DFT results

crystal & symmetry & functional & computed largest energy gap near the Fermi level [eV] & computed energy gap between occupied and unoccupied states [eV] \\
\hline
rhombohedral double perovskite Ba$_2$BiO$_6$Sb & - & r²SCAN+D3(BJ)-ATM & 2.353 & 2.353 \\
BaB2SnO6 & R-3 & mTASK & 5.877 & 5.877 \\